Calculated properties

HSE06 gives a substitutional P impurity at the S site (P_{S}) in HfS₃ (P2₁/m) (at (0.03, 0.25, 0.83) on a 2e lattice site) a (+3/+2) defect level above the top of the valence band of 0.37 eV, a (+3/+2) defect level below the bottom of the conduction band of 1.61 eV, a (+2/+1) defect level above the top of the valence band of 0.39 eV, a (+2/+1) defect level below the bottom of the conduction band of 1.58 eV, a (+1/0) defect level above the top of the valence band of 1.15 eV and a (+1/0) defect level below the bottom of the conduction band of 0.82 eV.

r2SCAN+rVV10 with HSE06 band edges gives a Cr vacancy (V_{Cr}) in C₁₈H₁₅CrNO₃ (P1̄) (reservoirs: phases into which the host would decompose) a defect formation energy at mid-gap of 1.44 eV.

r2SCAN+rVV10 with HSE06 band edges predicts that a substitutional N impurity at the Te site (N_{Te}) in AgHg₂AlTe₄ (I4̄2m) (optimal growth conditions for forming the defect) has a defect formation energy at mid-gap of 4.06 eV.

r2SCAN with HSE06 band edges gives the Co interstitial (Coᵢ) in periclase (MgO) (remark: further charges may be stable) a (+3/+2) defect level above the top of the valence band of 0.80 eV, a (+3/+2) defect level below the bottom of the conduction band of 5.74 eV, a (+2/+1) defect level above the top of the valence band of 2.73 eV, a (+2/+1) defect level below the bottom of the conduction band of 3.81 eV, a (+1/0) defect level above the top of the valence band of 4.83 eV and a (+1/0) defect level below the bottom of the conduction band of 1.72 eV.

r2SCAN+rVV10 predicts that a neutral As vacancy (V_{As}) in In₄As₃P (P4̄3m) (arsenic chemical potential at its upper limit) has an E_form of 2.84 eV.

r2SCAN+rVV10 with HSE06 band edges gives a substitutional P impurity at the Si site (P_{Si}) in SnSiSe₃ (P2₁/c) (optimal growth conditions for forming the defect) (remark: further charges may be stable) a defect formation energy at mid-gap of 0.94 eV.

HSE06 predicts that a (001) slab of SrVO₂(PO₄) (P2₁/c) (outermost layer O, subsurface Sr, from the bulk band edges) has an electron affinity of 4.37 eV.

r²SCAN gives a (001) slab of Ca₂V₂O₇ (C2/m) (outermost layer half a layer of Ca, subsurface 2 O) a surface energy σ of 0.71 J/m^2.